DFT results

* ordered Sn0.2Si0.8C (I-4m2), -3% biaxial strain parallel to (100): DFT (LDA) hole eff. mass (directional harmonic avg.) 0.581 mₑ
* CuAu-ordered In0.5Ga0.5Sb: PET-MAD-S 1.6 (machine-learned potential) E_form -0.22 eV per atom
* ordered Sn0.75Si0.25O2 (Cmmm): GW (G0W0 from PBEsol) calculated energy gap 2.98 eV
* SnGe4Se3Te2 (R3m): DFT (PBEsol) E_form -0.21 eV per atom
* TiW2NbO8 (Pmmm), +2% uniaxial strain along [010]: DFT (PBEsol) calculated energy gap 0.00 eV
* CuAu-ordered In0.5Ga0.5P: SevenNet-l3i5 (machine-learned potential) volume 23.5 A^3/atom
* Fe9PtSn2 (Cmmm), [100] axis strained uniaxially by +2.4%: MACE-MPA-0 (machine-learned potential) volume 13.8 A^3/atom
* InSe (P6_3/mmc): PBE+D3(BJ) total DOS at the Fermi energy 0.297 states/eV per atom, Fermi velocity averaged over the Fermi surface 8.118 10⁵ m/s, Hill shear modulus 26.72 GPa, Hill-averaged Young's modulus 68.87 GPa, relative total energy (R3m phase taken as zero) 52.95 meV atom⁻¹
* GeSb2Se4 (R-3m): vdW-DF-C09 E_form -0.09 eV per atom
* CuAlF4 (Cmmm), at 2 GPa: SevenNet-l3i5+D3(BJ) (machine-learned potential) (remark: without LO-TO splitting) maximum zone-center phonon frequency (no LO-TO splitting) 647 cm⁻¹
* ordered WS0.5Se1.5 (P3m1), -2.4% biaxial strain parallel to (0001): GFN1-xTB (tight binding) (remark: doubtful: it relaxed to a cell whose proportions differ from the given one's by over 8%) calculated minimum direct energy gap 1.937 eV
* CoNiAl4 (R-3m): DFT (PBE) crystallographic density D_x 4.107 g/cm3, average nearest-neighbor distance ⟨d_NN⟩ 2.443 angstrom, a-axis lattice constant 4.005 angstrom, unit cell dimension c 19.69 angstrom, mean distance between the nickel site and the 8 closest atoms 2.469 angstrom